We ran DFT (PBE) on Nb3Ru6Co2Ni (space group Pmm2) (at 12 GPa) and found that its first-shell Ru bond distance (max.) is 2.729 Å and its relative change in volume ΔV/V0 is -4.200 %.
When a freestanding sheet of YNbN2Br2 is calculated with DFT (PBEsol) (remark: doubtful), the ionization potential is 6.76 eV.